Computed values

At the WC level, rutile-type PdF2 (P42/mnm) shows a density of states within about 0.2 eV of the Fermi level of 0.848 states/eV per atom.